Calculated properties

When a sheet of cadmium diiodide (isotropic in-plane strain of +2%) is calculated with DFT (LDA), the electron affinity is 4.1 eV.

When a sheet of HfPtS<sub>4</sub> (isotropic in-plane strain of +0.5%) is calculated with DFT-PBE, the electron affinity is 5.1 eV.

When a sheet of SnBi<sub>2</sub>Te<sub>4</sub> is calculated with DFT-r2SCAN, the electron affinity is 4.2 eV.

We ran DFT-HSE06 on a sheet of Hf<sub>2</sub>TiS<sub>5</sub>Se (lattice fixed to that of Hf<sub>2</sub>ZrS<sub>5</sub>Se) and found that its electron affinity is 5.2 eV.